DFT results

According to DFT (PBEsol), a (110)-cut slab of CdSe (~8 Å thick, outermost Se replaced by Te) has a WF of 4.77 eV.
According to DFT (PBE), a (100)-oriented AgAl surface in #10 (t_film = 3.7 Å) has a surface energy γ of 0.89 J m⁻².
According to MACE-MPA-0+D3(BJ) (machine-learned potential), Ge substituting for P in LiZnPS4 in I-4 (1 in 5) has an energy of substitution of 0.30 eV.
According to AM05, the Sn_As defect in SrAs2O6 in #162 (on 1 of 6 sublattice sites) has a cell spin magnetic moment of 1 μ_B and a largest single-site spin moment (m_max) of 0.085 μ_B.
At the SCAN level, ordered Sn0.5Ge0.5SSe in #6 (remark: doubtful) shows a direction-averaged hole mass m_h (harmonic mean) of 0.555 m_e.
At the DFT (r2SCAN) level, ordered Sn0.5Si0.5O2 in #150 shows a direction-averaged hole mass m_h (harmonic mean) of 1.547 m_e.
According to DFT (PBE), a neutral Ba vacancy in YBa2Cu3O7 in Pmmm (26-atom cell) (remark: doubtful) has a D(E) averaged from about 0.4 eV below to about 0.4 eV above E_F of 0.526 states/eV per atom.
According to DFT (PBE), a neutral Nb-on-Cu antisite in sulvanite Cu3NbS4 in P-43m (32-atom cell) has a cell spin magnetic moment of 1.979 μ_B and a largest single-site spin moment (m_max) of 0.731 μ_B.
According to PET-MAD-S 1.6 (machine-learned potential), the (11-20) surface of BiSb in R3m (9.0 Å film) has a surface energy γ of 0.39 J m⁻².
At the DFT (PBEsol) level, ordered In0.375Al0.5Ga0.125As in #38 shows a direction-averaged hole mass m_h (harmonic mean) of 0.142 m_e.
According to DFT (PBEsol), a (001)-oriented InScO3 surface in #12 (t_film = 6.6 Å) has a VBM depth below vacuum of 6.53 eV.
According to DFT (PBE), the (100) surface of Ca2As in I4/mmm (4.6 Å film) has a conduction band minimum below the vacuum level of 2.33 eV.
According to DFT (PBEsol), ordered In0.5Ga0.5AlO3 in #146 (remark: doubtful) has a direction-averaged hole mass m_h (harmonic mean) of 2.267 m_e.
At the DFT (LDA) level, a (11-20)-oriented MnZnS2 surface in #156 (t_film = 7.7 Å) (remark: not the ground state) shows a net magnetic moment μ of 1.25 μB per atom.
According to DFT (r2SCAN), the neutral V_O defect (next to 2 Nb) in CsNbWO6 in #74 (vs. pure elements, 36 atoms/cell) (remark: doubtful: it includes the strain energy of another functional's geometry) has an E_f of 5.72 eV.
At the PET-MAD-S 1.6 (machine-learned potential) level, a (100)-oriented ordered Hf0.5Ti0.5O2 surface in #12 (t_film = 5.0 Å) shows a surface energy γ of 1.22 J m⁻².
At the DFT (PBE) level, a (010)-oriented ordered PtS0.5SeTe0.5 surface in #8 (t_film = 5.7 Å) shows a WF of 5.20 eV.
At the DFT (PBE) level, the (100) surface of In4GaP2As3 in Imm2 (4.2 Å film) shows a conduction band minimum below the vacuum level of 3.86 eV.
According to HSEsol, a two-dimensional structure of ordered W0.5Mo0.5Te2 has a calculated energy gap of 0.00 eV.
At the DFT (r2SCAN) level, a (100)-oriented Ti8CN3 surface in #65 (t_film = 7.0 Å) shows a WF of 3.50 eV.
At the DFT (LDA) level, a two-dimensional structure of VSnS4 in #12 (2 monolayers) (remark: doubtful: the cells may differ in a second way, such as a distortion that only some of them made, so their differences needn't come from the stated change) shows a D(E) averaged from about 0.2 eV below to about 0.2 eV above E_F of 0.464 states/eV per atom, a spin polarization around the Fermi energy of 40.00 % and a largest single-site spin moment (m_max) of 0.543 μ_B.
According to DFT (LDA), Hf3S5Te in R3 has a conduction-band effective mass of 0.48 m_e.
According to DFT (PBE), the C_N defect in a sheet of BN (on 1 of 16 sublattice sites) has a VBM depth below vacuum of 5.50 eV.
At the HSE06@PBE level, GeSiN2O in #8 shows a calculated largest eigenvalue gap in the neighborhood of the Fermi level of 5.137 eV and a calculated energy separation between the highest filled and lowest empty states of 5.137 eV.